When the reaction of SiF3(CH2SiH3) with NH2OH in water to give SiH3(CH3) and SiF3(ONH2) (undissociated molecules at 1 mol/L in pure water, no explicit solvent) is calculated with ωB97M-V/C-PCM//B3LYP-D4 (remark: checked against only a few measurements), the Gibbs free energy of reaction at 25 °C is -68.4 kJ/mol.